organosilicate glass (SiCOH) with CH3/Si = 1 (Si22C22O33H66 model), one NO molecule, bottleneck of one cell, d(center–nearest atom) = 1.57 Å in the unperturbed host, guest–host d_min = 2.27 Å for N···H / r²SCAN+rVV10 (remark: not checked against measurements; the glass is a bond-switching model; the search can miss sites where the gas takes an electron or reacts; what the saddle joins is unconfirmed; the top is approximate, as no saddle converged) / gas permeation barrier, taken as the maximum insertion energy along the easiest path through the glass with respect to the free gas 0.27 eV / energy barrier for diffusion along the easiest path through the glass (highest point minus lowest-energy site) 0.51 eV / permeation-barrier zero-point correction ΔE_ZPE 0.04 eV
a-ZrSiO4, one H2 molecule, at one cell's bottleneck, in a ring of 3 Zr, 2 Si and 5 O atoms, centred 1.6 Å from the nearest atom of the undisturbed glass, closest contact H to O 1.98 Å / r²SCAN+rVV10 (remark: not checked against measurements; a learned potential made the glass; bonds of the glass change) / gas permeation barrier, taken as the maximum insertion energy along the easiest path through the glass with respect to the free gas 0.93 eV / energy barrier for diffusion along the easiest path through the glass (highest point minus lowest-energy site) 1.07 eV / permeation-barrier zero-point correction ΔE_ZPE 0.16 eV
a-WO3, one He atom / rev-vdW-DF2 on r²SCAN+rVV10 geometries (remark: not checked against measurements; a learned potential made the glass; its cells are open ones, with large voids; in some cells the top is approximate, as no saddle converged, or the barrier is only a lower bound for its path, or a lower path may be missing) / median percolation barrier for permeation through 3 glass cells, each measured from the free gas -0.02 eV
a-TiSi2O6, one CO2 molecule, at one cell's bottleneck, in a ring of 3 Ti, 5 Si and 8 O atoms, centred 2.22 Å from the nearest atom of the undisturbed glass, closest contact O to O 2.50 Å / PBE0-D3(BJ) on r²SCAN+rVV10 geometries (remark: not checked against measurements; a learned potential made the glass; bonds of the glass change; for the intact gas, which may also react with the glass; counted from a lower form of the glass) / gas permeation barrier, taken as the maximum insertion energy along the easiest path through the glass with respect to the free gas 1.26 eV / energy barrier for diffusion along the easiest path through the glass (highest point minus lowest-energy site) 1.44 eV
a-Sc2O3, one N2 molecule, at one cell's bottleneck, in a ring of 4 Sc and 4 O atoms, centred 1.25 Å from the nearest atom of the undisturbed glass, closest contact N to O 2.25 Å / r²SCAN on r²SCAN+rVV10 geometries (remark: not checked against measurements; a learned potential made the glass; bonds of the glass change; for the intact gas, which may also react with the glass; one of the path's saddles is unconfirmed, so the barrier may be too low; a lower path may be missing) / gas permeation barrier, taken as the maximum insertion energy along the easiest path through the glass with respect to the free gas 4.23 eV / energy barrier for diffusion along the easiest path through the glass (highest point minus lowest-energy site) 2.86 eV
a-Al3O3N, one Kr atom, bottleneck of one cell, d(center–nearest atom) = 1.16 Å in the unperturbed host, guest–host d_min = 2.45 Å for Kr···Al / r²SCAN on r²SCAN+rVV10 geometries (remark: not checked against measurements; a learned potential made the glass; bonds of the glass change; the gas only turns or shifts at the saddle; a lower path may be missing) / gas permeation barrier, taken as the maximum insertion energy along the easiest path through the glass with respect to the free gas 6.91 eV / energy barrier for diffusion along the easiest path through the glass (highest point minus lowest-energy site) 4.48 eV
a-GeS2, one HF molecule / r²SCAN on r²SCAN+rVV10 geometries (remark: not checked against measurements; a learned potential made the glass) / median percolation barrier for permeation through 5 glass cells, each measured from the free gas 0.03 eV / median E_a for diffusion (highest transition state on the easiest route through the glass vs. the most stable site, n = 5 cells) 0.39 eV
PSG with a cation fraction P/(P + Si) of 1/9 (model Si32P4O74), one Kr atom, at one cell's bottleneck, in a ring of 9 Si, 1 P and 10 O atoms, centred 1.37 Å from the nearest atom of the undisturbed glass, closest contact Kr to O 2.73 Å / r²SCAN on r²SCAN+rVV10 geometries (remark: not checked against measurements; the glass is a bond-switching model) / gas permeation barrier, taken as the maximum insertion energy along the easiest path through the glass with respect to the free gas 1.82 eV / energy barrier for diffusion along the easiest path through the glass (highest point minus lowest-energy site) 1.87 eV
amorphous GeSe2, one triplet O2 molecule, at one cell's bottleneck, centred 2.46 Å from the nearest atom of the undisturbed glass, closest contact O to Se 2.88 Å / r²SCAN on r²SCAN+rVV10 geometries (remark: not checked against measurements; a learned potential made the glass; the search can miss sites where the gas takes an electron or reacts; the top is approximate, as no saddle converged) / gas permeation barrier, taken as the maximum insertion energy along the easiest path through the glass with respect to the free gas 0.56 eV / energy barrier for diffusion along the easiest path through the glass (highest point minus lowest-energy site) 0.64 eV
amorphous LaAlO3, one H2O molecule, at one cell's bottleneck, centred 1.14 Å from the nearest atom of the undisturbed glass, closest contact H to O 1.40 Å / r²SCAN+rVV10 (remark: not checked against measurements; a learned potential made the glass; bonds of the glass change; for the intact gas, which may also react with the glass; the gas reacts beyond the saddle; one of the path's saddles is unconfirmed, so the barrier may be too low; a lower path may be missing) / gas permeation barrier, taken as the maximum insertion energy along the easiest path through the glass with respect to the free gas 1.53 eV / energy barrier for diffusion along the easiest path through the glass (highest point minus lowest-energy site) 2.66 eV / permeation-barrier zero-point correction ΔE_ZPE 0.10 eV
a-GeO2, one Ar atom, at one cell's bottleneck, in a ring of 7 Ge and 7 O atoms, centred 2.36 Å from the nearest atom of the undisturbed glass, closest contact Ar to O 2.77 Å / r²SCAN+rVV10 (remark: not checked against measurements; a learned potential made the glass) / gas permeation barrier, taken as the maximum insertion energy along the easiest path through the glass with respect to the free gas 0.55 eV / energy barrier for diffusion along the easiest path through the glass (highest point minus lowest-energy site) 0.79 eV / permeation-barrier zero-point correction ΔE_ZPE 0.02 eV
glassy SiO_x at x = 1.5 (Si44O66 structural model), one N2 molecule, at one cell's bottleneck, in a ring of 7 Si and 7 O atoms, centred 2.27 Å from the nearest atom of the undisturbed glass, closest contact N to O 2.54 Å / r²SCAN+rVV10 (remark: not checked against measurements; the glass is a bond-switching model; the top is approximate, as no saddle converged) / gas permeation barrier, taken as the maximum insertion energy along the easiest path through the glass with respect to the free gas 0.94 eV / permeation-barrier zero-point correction ΔE_ZPE 0.05 eV
glassy SiO_x at x = 1.75 (Si40O70 structural model), one HF molecule, at one cell's bottleneck, in a ring of 8 Si and 7 O atoms, centred 2.48 Å from the nearest atom of the undisturbed glass, closest contact H to O 1.66 Å / PBE0-D3(BJ) on r²SCAN+rVV10 geometries (remark: not checked against measurements; the glass is a bond-switching model) / gas permeation barrier, taken as the maximum insertion energy along the easiest path through the glass with respect to the free gas -0.12 eV / energy barrier for diffusion along the easiest path through the glass (highest point minus lowest-energy site) 0.27 eV
a-SnO2, one He atom, at one cell's bottleneck, in a ring of 4 Sn and 4 O atoms, centred 1.56 Å from the nearest atom of the undisturbed glass, closest contacts He to O 1.96 Å and He to O 1.98 Å / r²SCAN+rVV10 (remark: not checked against measurements; a learned potential made the glass) / gas permeation barrier, taken as the maximum insertion energy along the easiest path through the glass with respect to the free gas 1.81 eV / energy barrier for diffusion along the easiest path through the glass (highest point minus lowest-energy site) 1.38 eV / permeation-barrier zero-point correction ΔE_ZPE 0.09 eV
amorphous Zr2Al2O7, one Kr atom, at one cell's bottleneck, centred 1.89 Å from the nearest atom of the undisturbed glass, closest contact Kr to O 2.47 Å / r²SCAN+rVV10 (remark: not checked against measurements; a learned potential made the glass; bonds of the glass change; a lower path may be missing) / gas permeation barrier, taken as the maximum insertion energy along the easiest path through the glass with respect to the free gas 6.13 eV / energy barrier for diffusion along the easiest path through the glass (highest point minus lowest-energy site) 4.47 eV / permeation-barrier zero-point correction ΔE_ZPE 0.02 eV
SiBCN (amorphous, 8 at% H, model formula Si28B24N54C8H10), one NO molecule, at one cell's bottleneck, in a ring of 5 Si, 2 B and 7 N atoms, centred 1.27 Å from the nearest atom of the undisturbed glass, closest contact N to H 2.08 Å / PBE0-D3(BJ) on r²SCAN+rVV10 geometries (remark: not checked against measurements; the glass is a bond-switching model; the search can miss sites where the gas takes an electron or reacts; for the intact gas, which may also react with the glass) / gas permeation barrier, taken as the maximum insertion energy along the easiest path through the glass with respect to the free gas 0.93 eV
a-Na2Si2O5, one H2O molecule, at one cell's bottleneck, in a ring of 1 Na, 5 Si and 6 O atoms, centred 2.21 Å from the nearest atom of the undisturbed glass, closest contact H to O 1.58 Å / r²SCAN on r²SCAN+rVV10 geometries (remark: not checked against measurements; a learned potential made the glass; for the intact gas, which may also react with the glass; a lower path may be missing) / gas permeation barrier, taken as the maximum insertion energy along the easiest path through the glass with respect to the free gas 0.24 eV / energy barrier for diffusion along the easiest path through the glass (highest point minus lowest-energy site) 1.38 eV
amorphous Ga2O3, one Ne atom, at one cell's bottleneck, in a ring of 4 Ga and 4 O atoms, centred 2.03 Å from the nearest atom of the undisturbed glass, closest contact Ne to O 2.20 Å / r²SCAN+rVV10 (remark: not checked against measurements; a learned potential made the glass) / gas permeation barrier, taken as the maximum insertion energy along the easiest path through the glass with respect to the free gas 2.20 eV / energy barrier for diffusion along the easiest path through the glass (highest point minus lowest-energy site) 1.91 eV / permeation-barrier zero-point correction ΔE_ZPE 0.05 eV
a-MgSiO3, one triplet O2 molecule / PBE0-D3(BJ) on r²SCAN+rVV10 geometries (remark: not checked against measurements; a learned potential made the glass; the search can miss sites where the gas takes an electron or reacts; in some cells a lower path may be missing, or counted from a lower form of the glass, or the gas is partly an ion, which semilocal DFT favours) / median percolation barrier for permeation through 5 glass cells, each measured from the free gas 2.91 eV / median E_a for diffusion (highest transition state on the easiest route through the glass vs. the most stable site, n = 5 cells) 2.55 eV
a-Nb2O5, one H2O molecule, at one cell's bottleneck, in a ring of 5 Nb and 5 O atoms, centred 1.65 Å from the nearest atom of the undisturbed glass, closest contact H to O 2.17 Å / PBE0-D3(BJ) on r²SCAN+rVV10 geometries (remark: not checked against measurements; a learned potential made the glass; bonds of the glass change; for the intact gas, which may also react with the glass; one of the path's saddles is unconfirmed, so the barrier may be too low; a lower path may be missing) / gas permeation barrier, taken as the maximum insertion energy along the easiest path through the glass with respect to the free gas 0.57 eV / energy barrier for diffusion along the easiest path through the glass (highest point minus lowest-energy site) 1.34 eV
amorphous Y2Si2O7, one Ne atom / r²SCAN on r²SCAN+rVV10 geometries (remark: not checked against measurements; a learned potential made the glass) / median percolation barrier for permeation through 5 glass cells, each measured from the free gas 2.07 eV / median E_a for diffusion (highest transition state on the easiest route through the glass vs. the most stable site, n = 5 cells) 1.97 eV
organosilicate glass (SiCOH) with CH3/Si = 1/3 (Si30C10O55H30 model), one HCl molecule, bottleneck of one cell, d(center–nearest atom) = 1.07 Å in the unperturbed host, guest–host d_min = 1.76 Å for H···O / r²SCAN on r²SCAN+rVV10 geometries (remark: not checked against measurements; the glass is a bond-switching model; one of the path's saddles is unconfirmed, so the barrier may be too low; the top is approximate, as no saddle converged) / gas permeation barrier, taken as the maximum insertion energy along the easiest path through the glass with respect to the free gas 0.47 eV / energy barrier for diffusion along the easiest path through the glass (highest point minus lowest-energy site) 0.72 eV
amorphous La2Si2O7, one H2O molecule, at one cell's bottleneck, in a ring of 2 La, 4 Si and 6 O atoms, centred 1.7 Å from the nearest atom of the undisturbed glass, closest contact H to O 1.52 Å / r²SCAN+rVV10 (remark: not checked against measurements; a learned potential made the glass; for the intact gas, which may also react with the glass; a lower path may be missing) / gas permeation barrier, taken as the maximum insertion energy along the easiest path through the glass with respect to the free gas 0.92 eV / permeation-barrier zero-point correction ΔE_ZPE 0.13 eV
standard-density a-SiO2 network prepared by the bond-switch technique, one HCl molecule, at one cell's bottleneck, in a ring of 7 Si and 7 O atoms, centred 2.27 Å from the nearest atom of the undisturbed glass, closest contact H to O 1.92 Å / r²SCAN+rVV10 (remark: not checked against measurements; the glass is a bond-switching model; the top is approximate, as no saddle converged) / gas permeation barrier, taken as the maximum insertion energy along the easiest path through the glass with respect to the free gas 1.00 eV / energy barrier for diffusion along the easiest path through the glass (highest point minus lowest-energy site) 1.38 eV / permeation-barrier zero-point correction ΔE_ZPE 0.08 eV
boron-doped amorphous silica (4 B per 15 Si, Si30B8O72 supercell), one CO2 molecule / rev-vdW-DF2 on r²SCAN+rVV10 geometries (remark: not checked against measurements; the glass is a bond-switching model) / median percolation barrier for permeation through 5 glass cells, each measured from the free gas 0.83 eV
a-InGaZnO4, one N2 molecule, at one cell's bottleneck, in a ring of 4 Ga, 1 In, 1 Zn and 6 O atoms, centred 1.24 Å from the nearest atom of the undisturbed glass, closest contact N to O 2.04 Å / r²SCAN+rVV10 (remark: not checked against measurements; a learned potential made the glass; bonds of the glass change; a lower path may be missing) / gas permeation barrier, taken as the maximum insertion energy along the easiest path through the glass with respect to the free gas 4.25 eV / energy barrier for diffusion along the easiest path through the glass (highest point minus lowest-energy site) 2.75 eV / permeation-barrier zero-point correction ΔE_ZPE 0.06 eV
a-HfAl2O5, one Kr atom, at one cell's bottleneck, in a ring of 4 Al, 1 Hf and 5 O atoms, centred 1 Å from the nearest atom of the undisturbed glass, closest contact Kr to O 2.55 Å / PBE0-D3(BJ) on r²SCAN+rVV10 geometries (remark: not checked against measurements; a learned potential made the glass; bonds of the glass change; one of the path's saddles is unconfirmed, so the barrier may be too low; a lower path may be missing) / gas permeation barrier, taken as the maximum insertion energy along the easiest path through the glass with respect to the free gas 6.44 eV
a-CaMgSi2O6, one He atom, at one cell's bottleneck, in a ring of 1 Ca, 2 Mg, 3 Si and 6 O atoms, centred 1.65 Å from the nearest atom of the undisturbed glass, closest contact He to Ca 2.12 Å / r²SCAN on r²SCAN+rVV10 geometries (remark: not checked against measurements; a learned potential made the glass; bonds of the glass change) / gas permeation barrier, taken as the maximum insertion energy along the easiest path through the glass with respect to the free gas 0.87 eV / energy barrier for diffusion along the easiest path through the glass (highest point minus lowest-energy site) 0.81 eV
a-Y2O3, one N2 molecule, at one cell's bottleneck, in a ring of 4 Y and 4 O atoms, centred 1.4 Å from the nearest atom of the undisturbed glass, closest contact N to O 2.30 Å / r²SCAN on r²SCAN+rVV10 geometries (remark: not checked against measurements; a learned potential made the glass; bonds of the glass change; one of the path's saddles is unconfirmed, so the barrier may be too low; a lower path may be missing) / gas permeation barrier, taken as the maximum insertion energy along the easiest path through the glass with respect to the free gas 3.65 eV / energy barrier for diffusion along the easiest path through the glass (highest point minus lowest-energy site) 3.01 eV
amorphous SiOCN with 11% H (modelled as Si40O40N18C10H14), one Ne atom, at one cell's bottleneck, in a ring of 8 Si, 2 C, 1 N and 5 O atoms, centred 2.07 Å from the nearest atom of the undisturbed glass, closest contact Ne to H 2.28 Å / rev-vdW-DF2 on r²SCAN+rVV10 geometries (remark: not checked against measurements; the glass is a bond-switching model) / gas permeation barrier, taken as the maximum insertion energy along the easiest path through the glass with respect to the free gas 0.50 eV / energy barrier for diffusion along the easiest path through the glass (highest point minus lowest-energy site) 0.61 eV
a-TiO2, one N2 molecule, at one cell's bottleneck, in a ring of 7 Ti and 7 O atoms, centred 1.51 Å from the nearest atom of the undisturbed glass, closest contact N to Ti 2.21 Å / PBE0-D3(BJ) on r²SCAN+rVV10 geometries (remark: not checked against measurements; a learned potential made the glass; bonds of the glass change; a lower path may be missing) / gas permeation barrier, taken as the maximum insertion energy along the easiest path through the glass with respect to the free gas 3.75 eV / energy barrier for diffusion along the easiest path through the glass (highest point minus lowest-energy site) 2.68 eV
amorphous As2Se3, one He atom, at one cell's bottleneck, centred 1.68 Å from the nearest atom of the undisturbed glass, closest contact He to As 2.70 Å / rev-vdW-DF2 on r²SCAN+rVV10 geometries (remark: not checked against measurements; a learned potential made the glass; a lower path may be missing) / gas permeation barrier, taken as the maximum insertion energy along the easiest path through the glass with respect to the free gas 0.52 eV / energy barrier for diffusion along the easiest path through the glass (highest point minus lowest-energy site) 0.50 eV